Calculated properties

| Compound | Space group | System | Theory | Remark | Result |
|---|---|---|---|---|---|
| single Ge atom adsorbed on clean AlN(10-10) | - | - | transition-state theory on PBEsol with r2SCAN+rVV10's prefactor | the same calculation in r2SCAN+rVV10 missed its lab check on barriers; assumes that the spin changes freely along the path | adatom hop rate per path along the second-easiest diffusion direction at 25 °C 2e-17 s⁻¹; adatom hop rate per path along the second-easiest diffusion direction at 100 °C 1.8e-11 s⁻¹; adatom hop rate per path along the second-easiest diffusion direction at 250 °C 0.00012 s⁻¹; adatom hop rate per path along the second-easiest diffusion direction at 400 °C 0.69 s⁻¹ |
| amorphous In-Zn-O with In:Zn = 5:1 | - | In atom (with a share of the trapped electrons; neighbours O at 2.12, 2.13, 2.23 and 2.34 Å; nearest metal In at 2.90 Å; 1.53 Å from the defect) at an O vacancy (charge 0; the missing O was bonded to 3 In; nearest metals In at 1.5 Å, In at 1.9 Å, In at 2.7 Å, In at 2.8 Å and Zn at 2.9 Å) | HSE06 on r2SCAN geometries | such values missed their lab check, which had only other elements; a learned potential made the glass; the sign means little, as η is near 1 | ¹¹⁵In quadrupole coupling C_Q (eQV_zz/h) -146 MHz; asymmetry parameter η of the electric field gradient tensor 0.90 |
| amorphous In-Ga-O with In:Ga = 1:5 | - | Ga atom (bonded to 5 O; 2.71 Å from the defect) at interstitial H (charge -1; as a hydroxyl; nearest metals Ga at 2.6 Å, Ga at 2.6 Å, Ga at 2.7 Å, Ga at 2.8 Å and Ga at 3.0 Å) | r2SCAN meta-GGA | not checked against measurements; a learned potential made the glass; metals trap two of the electrons, and in HSE06 such forms are almost never as stable as charge +1; includes a lasting rearrangement of the glass; without the cell's charged background, about 0.2 eV higher per unit of positive charge; with the core hole its sign may differ | initial-state Ga 1s core-level binding energy shift relative to the Ga average in the defect-free film -0.12 eV; change in the atom's initial-state Ga 1s binding energy on introducing the defect 0.30 eV |
| polar orthorhombic (Pca21) HfO2 with Y on 9.38% of the cation sites and V on 9.38% of the cation sites | - | cell and ions relaxed to zero stress, single Hf26Y3V3O64 SQS cell | DFT (PBEsol) | not checked against measurements | calculated band-gap energy (counting any defect levels) 1.9 eV |
| sphalerite (zinc(II) sulfide) | - | Sb_Zn, chemical potentials referenced to the elemental phases | HSE06 hybrid DFT | not checked against measurements | formation energy in the -1 charge state with the Fermi level at the valence band maximum 7.09 eV |
| tetragonal (P42/nmc) Hf0.25Zr0.75O2:Ba with Ba at a cation-site fraction of 6.25% and compensating V_O at an O-site fraction of 3.12% | - | cell and ions relaxed to zero stress, single Zr23Hf7Ba2O62 SQS cell | HSE06 on r2SCAN+rVV10 geometries | not checked against measurements; the tetragonal cell is distorted, and is tetragonal only on average | HOMO energy relative to the polar Pca2_1 phase, anion-aligned -0.10 eV; conduction-band-minimum shift from the polar Pca21 phase's value, anion-aligned 0.25 eV |
| amorphous mixed oxide of indium, gallium and zinc in the atomic proportions 2:1:1 | - | O atom (bonded to 3 In and 1 Zn; 3.29 Å from the defect) at interstitial H (charge +1; as a hydroxyl; nearest metals Zn at 2.5 Å, In at 2.5 Å, Ga at 2.7 Å, In at 2.7 Å and In at 2.9 Å) | HSE06 on r2SCAN geometries | such values missed their lab check; a learned potential made the glass; includes a lasting rearrangement of the glass | nuclear quadrupole coupling constant C_Q of ¹⁷O 1.75 MHz |
| gaseous HfCl4(OH2) | - | name: aquatetrachlorohafnium | G0W0@ωB97X-D3(BJ)//ωB97X-D3(BJ) | not checked against measurements | binding energy of occupied level 13, counted from the highest, with levels of like energy grouped 34.7 eV |
| Si(100)-(2×1) with the dangling bond of each dimer atom saturated by H | - | band of the skeletal bend at C bonded to two C and O (mixed with the rock of CH3 bonded to C; the 3rd highest in wavenumber of 4 such; 2 modes per cell) at the reacting site after the step Si-H* + Ir(acac)3 → Si-Ir(acac)2* + Hacac, A_cell = 1.2 nm² | r2SCAN+rVV10 | not checked against measurements; the product may have lower forms | out-of-plane IR intensity per cell 0.3 km/mol |
| c-indium sesquioxide | - | Se_O, q = +4, Se displaced from the lattice site on relaxation, similar to a vacancy–interstitial complex, without phonon–carrier scattering | r2SCAN + T-matrix and Boltzmann transport | this method missed its lab check on dopants that give free carriers; the defect's scattering is probably a little low; rough, as it's largely extrapolated to long waves | lattice thermal conductivity κL (300 K, 1e21 defects/cm³) 3.37 W/m-K |
| tetragonal GaAlSb2 | P-4m2 | F_i, alloy with an ordered atomic arrangement | r2SCAN+rVV10 with HSE06 band edges | a charge may not be stable; a lower state may be missing; a further charge may be stable | most positive stable charge 1 e; lowest stable charge state q -1 e |
| hexagonal cadmium(II) sulfide (CdS) | P63mc | hexagonal wurtzite | RPBE | - | lattice parameter along the a axis 4.254 Å; unit-cell parameter c 6.921 Å |
| fluorinated wurtzite ZnO(10-10) with 11.9 F/nm² | - | ligand transfer F* + Al(NMe2)3 → NMe2* + AlF(NMe2)2, which hands NMe2 to a top Zn atom (originally bonded to 4 F and 1 O), A = 1.34 nm² per surface cell | RPBE//r2SCAN+rVV10 | not checked against measurements; the surface is metastable, as it has a lower form | overall reaction energy, separated reactants to separated products -0.86 eV; ΔE_rxn (separated reactants → separated products, lowest-energy surface configuration found) -0.46 eV |
| Sb-site-doped InSb (F-43m) with 9.0×10²⁰ Te atoms per cm³ (6.25% of that sublattice) | - | ordered neutral dopants, r2SCAN+rVV10 lattice parameters of the pristine host, spin-orbit coupling neglected | LAK on r2SCAN geometries | not checked against measurements | rms electron–defect scattering matrix element of the dopant multiplied by supercell volume Ω, for q = 0.96 Å⁻¹ at 0.72 eV from the conduction band edge 39 eV Å³ |
| a free-standing (011) film of 8 cation layers cut from polar orthorhombic (Pca21) HfO2 | - | polar axis c, with 1 H2O taken up on each face per 37 Å² cell | r2SCAN+rVV10 | this method missed its lab check; includes the effect of the field from its faces' net charge; the bare film is only metastable; it may have no barrier to the lower form; only metastable | energy of adsorption on the initially bare film, per H2O (negative when energetically favoured) -2.129 eV |
| one Rh atom filling a monovacancy 1.8 Å beneath the Ir(100) surface | - | - | BEEF-vdW on rescaled rev-vdW-DF2 geometries | the same calculation in rev-vdW-DF2 missed its lab check on pure metals; the real surface reconstructs, unlike this one | Rh-for-Ir substitution energy vs. solid rhodium and iridium -0.04 eV; impurity segregation energy, E(this site) − E(same site type 3.8 Å deep) 0.03 eV |
| gaseous SnMe3F | - | name: fluorotrimethyltin | G0W0@ωB97X-D3(BJ)//ωB97X-D3(BJ) | not checked against measurements | binding energy of occupied level 2, counted from the highest, with levels of like energy grouped 13.0 eV; binding energy of occupied level 3, counted from the highest, with levels of like energy grouped 13.3 eV; binding energy of occupied level 4, counted from the highest, with levels of like energy grouped 14.3 eV; binding energy of occupied level 5, counted from the highest, with levels of like energy grouped 14.6 eV; binding energy of occupied level 6, counted from the highest, with levels of like energy grouped 16.1 eV; binding energy of occupied level 7, counted from the highest, with levels of like energy grouped 22.3 eV |
| rutile TiO2 | P42/mnm | vanadium (V, which isn't a vacancy) on Ti's site, net spin 1 μB at charge 0 and 2 μB at charge -1 | r2SCAN meta-GGA | depends on the cell's size; the host also self-traps holes; such values missed their lab check | full width at half maximum of the emission band at 0 K for hole capture at charge -1 0.42 eV |
| beta-silicon nitride | - | substitutional vanadium impurity at the Si site, charge -2, spin 3/2, about Cs symmetry, nucleus: Si with 4 N at 1.63 to 1.76 Å, 2.95 Å from the atom with the most spin, mean of 2 alike | r2SCAN on HSE06 geometries | - | spin-up minus spin-down electron count in the atom's Voronoi cell 0.043 electrons |
| amorphous Ga-Zn-O with Ga:Zn = 1:5 | - | O atom (bonded to 4 Zn; 2.92 Å from the defect) at an O vacancy with one H 2.3 Å away (charge -1; as H on metal; the missing O was bonded to 2 Ga and 1 Zn; the metals nearest to the vacant site are Ga at 1.6 Å, Ga at 1.8 Å, Zn at 2.5 Å, Zn at 2.9 Å and Zn at 3.3 Å) | HSE06 on r2SCAN geometries | such values missed their lab check; a learned potential made the glass; metals trap two of the electrons, and in HSE06 such forms are almost never as stable as charge +1 | nuclear quadrupole coupling constant C_Q of ¹⁷O 2.60 MHz |
| first transition state in the aqueous cleavage of the Ge-Ge bond of GeH(GeH3)(OH)-GeH3 (a cluster model of germanium) by F⁻ with NH4⁺ | - | 3 further explicit waters, etchant at 1 mol/L, its parts already together, direct path with no adduct; at this point: Ge-F forms and Ge-Ge breaks | B3LYP-D4/C-PCM | - | Ge–Ge(leaving group) distance 3.237 Å; imaginary frequency magnitude 43 1/cm; bond-forming Ge–F distance 1.857 Å; angle between the forming bond and the leaving-group bond 166 deg |
| m-zirconium oxide | - | Nb_Zr–F_i complex, charge -1, spin 1/2, about C1 symmetry, nucleus: Zr with 7 O at 2.06 to 2.24 Å, 3.42 Å from the atom with the most spin | HSE06 hybrid DFT | hardly checked against measurements for such a metal; the isotropic part is numerically unsure by about 3 MHz; the isotropic part lacks core polarization | A(⁹¹Zr) principal value (smallest in magnitude) -6.87 MHz; intermediate-magnitude principal value of the ⁹¹Zr hyperfine tensor -8.00 MHz; largest-magnitude principal value of the ⁹¹Zr hyperfine tensor -8.48 MHz |
| sapphire (aluminium oxide) | - | Mg_Al–Zr_Al complex, most stable geometry for each charge state | HSE06 hybrid DFT | not checked against measurements | relaxation volume in charge state 0 14.4 Å^3; biaxial strain coefficient of the formation energy, (001) plane, tensile strain positive, charge state q = 0 -393 meV/%; strain sensitivity of the defect formation energy under [100] uniaxial tensile stress, signed minimum over orientations (q = 0) -148 meV/%; strain derivative of the defect formation energy for uniaxial stress along [100] (tensile strain positive), charge state 0, maximum over defect orientations -128 meV/% |
| clean Cu2O(111) surface | - | surface Cu atom (bonded to O, and to Cl of the adsorbate; 0.7 Å below the adsorbate-free surface's top heavy atom) beside reacted SiHCl3 (split into Cl2HSi (on Cu and O) and Cl (on Cu)), adsorption density 0.81 nm⁻² | r2SCAN ΔSCF on r2SCAN+rVV10 geometries | its lab check passed, but had no case like this; another termination may be more stable; the surface is metastable, as it has a lower form; includes a rearrangement of the slab; its calibration, in a metal, may not carry over; other products may be lower; less sure for a transition metal in a compound | BE(Cu 2p3/2) relative to E_vac of the surface prior to adsorption (single-line experimental calibration) 937.71 eV |
| reaction Mo(C6H6)2* + O* → Mo(cyclo[CCHCHCHCHCH])(C6H6)* + OH* on Mo(111) | - | - | harmonic transition-state theory on RPBE//rev-vdW-DF2 | an adsorbate's ring lies on the surface, and has nearly left its metal | lg(k_rev/s⁻¹) at 300 °C, site-normalised, unit coverages -16.5 |
| amorphous In-Ga-Zn oxide (In:Ga:Zn = 4:1:1) | - | O atom (of a hydroxyl; neighbours In at 2.28 Å (which has 6 O), In at 2.41 Å (6 O), In at 2.48 Å (6 O); H at 0.965 Å; 0.97 Å from the defect) at interstitial H (charge +1; as a hydroxyl; nearest metals In at 2.7 Å, Zn at 2.7 Å, Zn at 2.8 Å, In at 2.8 Å and In at 2.9 Å), 1 eV broadening, energy scale calibrated to ZnO's measured peak | r2SCAN with half a core hole | not checked against measurements; a learned potential made the glass | O K-edge absorption intensity at the top of peak 1 of 3 (as a cross section) 1.00 Mb; O K-edge absorption cross section at the 2nd of 3 peaks 1.20 Mb; σ_abs at the 3rd of 3 O K-edge peaks 0.65 Mb |
| interstitial Cl in a non-crystalline In-Ga-Zn mixed oxide (In:Ga:Zn = 1:1:2 by moles of metal) | - | site where it relaxes to chloride at q = -1, with Cl–Zn bonds of 2.34 and 2.38 Å, Fermi level at the CBM, referenced to ½Cl2 | HSE06 hybrid DFT | a learned potential made the glass; not checked against measurements; one site in one model | energy required to form the defect in charge state -1 -1.66 eV |
| amorphous form of InGaZnO4 | - | In atom (bonded to 4 O; to 6 O without the defect; 2.84 Å from the defect) at interstitial H (charge +1; as a hydroxyl; nearest metals Ga at 2.5 Å, Ga at 2.5 Å, In at 2.8 Å, In at 2.8 Å and Ga at 3.2 Å) | HSE06 on r2SCAN geometries | such values missed their lab check, which had only other elements; a learned potential made the glass; includes a lasting rearrangement of the glass | ¹¹⁵In quadrupole coupling C_Q (eQV_zz/h) -459 MHz |
| amorphous Ga-Zn-O with Ga:Zn = 1:2 | - | mean spectrum of 8 random O atoms, pristine, quenched model 5, 1 eV broadening, energies calibrated against the measured ZnO peak | r2SCAN with a full core hole | such values missed their lab check; a learned potential made the glass | oxygen K-edge XAS onset (0.25 Mb cross-section threshold) 532.40 eV; O K-edge XAS centroid (528–548 eV) 538.66 eV; E_peak of the O K-edge absorption (single peak) 534.5 eV |
| gallium(III) nitride (GaN) | - | Mn_Ga–Vac_N complex, charge +3, spin 2, about Cs symmetry, nucleus: N with 1 Mn at 1.91 Å and 3 Ga at 1.97 to 1.99 Å, 1.91 Å from the atom with the most spin | r2SCAN on HSE06 geometries | - | quadrupolar coupling constant CQ for nitrogen-14 0.92 MHz; spin-up minus spin-down electron count in the atom's Voronoi cell -0.035 electrons |
| SiH3SiH2–H bond-breaking step Si2H6* → SiH3SiH2* + H* on Si-terminated t-MoSi2(112) with 9.7 CO nm⁻² preadsorbed | - | lateral cell area: 1.24 nm² | RPBE//rev-vdW-DF2 | the layer has a lower arrangement that the search missed; the surface itself rearranges; the layer rearranges into a higher form than its reference, and a lower one may exist; may include a further rebuilding of the surface; a lower path may have been missed; any barrier to entering the layer is left out; the top lies below the separated reactants or products | transition-state energy relative to the gas-phase reactant 1.45 eV |
| 2H-MoTe2:C (P63/mmc, [C] = 5.4×10²⁰ cm⁻³, 2.08% of Te sites) | - | bulk layered structure, periodically repeated neutral impurities, r2SCAN+rVV10 lattice of the pure host, spin-orbit coupling not included | TASK on r2SCAN+rVV10 geometries | not checked against measurements | conduction band edge shift ΔEc on doping (lowest split level) -0.322 eV; spectral weight (split conduction band edge, lowest level) 16 %; ΔEC on doping, 2nd-lowest sublevel of the split edge 0.004 eV; spectral weight carried by the second-lowest level arising from the conduction-band-edge splitting 10 %; energy shift upon doping of the third-lowest level of the split conduction band minimum 0.069 eV; share of spectral weight in the third-lowest sublevel of the split CBM 58 % |